Ru60Mo15N25 (amorphous), rapidly cooled from the liquid state by LDA on PBEsol geometries (remark: a learned potential made the glass) → density of states at the Fermi level 0.75 states/(eV atom)
platinum in Fm-3m, cubic, freestanding (111) thin film (t = 0.68 nm), slab of 3 atomic layers, ordered N adlayer (7.5 atoms/nm²) on the top surface by RPBE on rescaled PBEsol geometries → density of states at the Fermi level (per atom of the conductor) 1.41 states/(eV atom)